wet-etch step in which aqueous NH2O⁻ breaks the Ge-Si bond of the SiGe cluster model GeH(SiH3)(OH)-SiH3, 3 further explicit waters, etchant at 1 mol/L, direct path with no adduct by LC-ωPBE-D3(BJ)/SMD//B3LYP-D4 (remark: this method missed its lab check) => free energy of the pre-reaction complex with respect to the isolated reactants at 25 °C 1.9 kJ mol⁻¹, free energy at 25 °C of the bond-cleaved intermediate with a new group on the centre, relative to the isolated reactants 84.5 kJ mol⁻¹, relative Gibbs energy of TS2 (hydrogen transfer, 25 °C, separated reactants as zero) 95.5 kJ mol⁻¹, ΔG of the product complex vs. separated reactants (25 °C) -0.9 kJ mol⁻¹
zero-bias junction of FE Hf0.5Zr0.5O2(001) (Pca2_1) with O-terminated RuO2(100) on both sides, 8 cation planes thick, ordered alloy, rutile RuO2 strained to fit the film, abrupt single-domain model, polarization counted from cubic fluorite, with 1/2 O removed for each outermost cation at its top interface, polarized away from the top interface by spin-polarized r2SCAN+rVV10 on geometries relaxed without spin (remark: the same calculation in HSE06 missed its lab check; sensitive to spin) => electron barrier Φ_e at the interface with negative bound polarization charge 2.13 eV, conduction-band offset from the electrode Fermi level (P toward the interface) 1.69 eV, φ_Bp at the interface where P points from the electrode into the film 2.47 eV, p-type SBH (polarization into the interface) 2.90 eV
monoclinic HfO2, nearest-neighbor V_O–Lu_Hf pair, in its lowest form at each charge by r²SCAN (remark: the supercell may bias an open shell's anisotropy; not checked against measurements) => lowest principal elastic dipole moment at charge 0 (positive sign: defect expands the lattice) 2.0 eV, P_2 (q = 0), elastic dipole tensor eigenvalue with P_1 ≤ P_2 ≤ P_3 (positive for expansion) 2.5 eV, maximum eigenvalue of the elastic dipole tensor P_ij for q = 0 (positive = expansive) 5.2 eV
clean monoclinic ZrO2(001) surface, etch step (*Cl)3(*O)(*OH)ZrCl → the surface without it + ZrCl4(g) (ZrCl4 leaving; once the site has reacted with 4 HCl), 1.07 nm² cell by HSE06-D3(BJ)//r2SCAN+rVV10 (remark: the surface is metastable, as it has a lower form) => calculated pre-reaction bandgap of the thin slab with surface states 4.51 eV, highest occupied orbital energy of the initial slab on the absolute vacuum scale -8.06 eV, E_LUMO − E_vac of the slab before reaction -3.55 eV, calculated post-step slab gap (thin slab, incl. surface states, free of gaseous products) 5.06 eV, position of the slab's highest occupied electronic level after the step and loss of any gaseous product (vacuum level set to zero) -6.92 eV, E_LUMO of the reacted slab (E_vac = 0, any gas product removed) -1.87 eV
the gas-phase protolysis Ti(CH3CH(CH3)O)4 + HCl → Ti(CH3CH(CH3)O)3Cl + CH3CH(CH3)OH by transition-state theory with Eckart tunneling on ωB97M-V//ωB97X-D3(BJ) (remark: this method missed its lab check on rates; overstated, as the saddle lies below the reactants) => decadic logarithm of the fraction of reactive collisions in the infinite-pressure limit at 100 °C -0.9, decadic logarithm of the fraction of reactive collisions in the infinite-pressure limit at 200 °C -1.7, decadic logarithm of the fraction of reactive collisions in the infinite-pressure limit at 300 °C -2.2, decadic logarithm of the fraction of reactive collisions in the infinite-pressure limit at 400 °C -2.5
wurtzite GaN with Mg on 8.33% of the cation sites and Ge on 8.33% of the cation sites, stress-free, one quasi-random Ga40Mg4Ge4N48 cell, uniform polarization reversal through the layered hexagonal structure by PBEsol (remark: the same calculation in r2SCAN+rVV10 missed its lab check; real films switch at far lower fields) => intrinsic E_c from the steepest slope of the path (forward) 39.1 MV/cm, ideal coercive field from the steepest point of the switching energy profile, backward 38.9 MV/cm
HfZrO4 (Pc), La on Hf's site next to a vacancy of O, polar orthorhombic phase, Hf and Zr in alternate (001) planes, charge +2, spin 1/2, on the O site with 2 Hf and 1 Zr at a mean 2.11 Å, about C1 symmetry, nucleus: O with 1 Hf at 2.01 Å, 1 Zr at 2.15 Å and 1 La at 2.46 Å, 2.33 Å from the atom with the most spin by HSE06 (remark: the defect's images may have set the spin's place) => ¹⁷O isotropic hyperfine coupling constant -40.8 MHz, anisotropic ¹⁷O hyperfine coupling constant b (A∥ = a + 2b) -49.9 MHz, e²qQ/h for ¹⁷O -4.93 MHz, EFG asymmetry parameter η 0.60, Voronoi atomic spin population ρ 0.304 electrons, l = 0 projected spin population in the atom's PAW sphere 0.007 electrons
gas-phase ligand exchange between WBr5 and Al(CH3)3 to form W(CH3)Br4 and Al(CH3)2Br by PW6B95-D3(BJ)//ωB97X-D3(BJ) (ωB97X-V for some structures) (remark: not checked against measurements; part of the path wasn't followed, so the barrier may be higher; strong spin-orbit coupling is left out) => transition-state enthalpy at 298 K (relative to the separated reactants, doublet path) -41.5 kJ/mol